Calculated properties

Calculations on V2Fe5Pt in C222 with GGA-PBEsol (remark: doubtful) yield a mean distance from Fe to its 12 nearest neighbours of 2.553 Å.
Calculations on intermetallic Fe3Co2Pt4 in No. 12 with r²SCAN yield a mean distance from Fe to its 12 nearest neighbours of 2.669 Å.
Calculations on intermetallic FeRuCo8Cu6 in No. 69 with GGA-PBEsol yield a mean distance from Fe to its 12 nearest neighbours of 2.503 Å.
Calculations on intermetallic FePtPd6Ni8 in No. 65 with r²SCAN yield a mean distance from Fe to its 12 nearest neighbours of 2.593 Å.
Calculations on Fe6Co2Pt in Immm with GGA-PBEsol yield a mean distance from Fe to its 12 nearest neighbours of 2.586 Å.
With GGA-PBEsol, we obtain for intermetallic Fe3Ir8 in No. 12 a mean distance from Fe to its 12 nearest neighbours of 2.657 Å.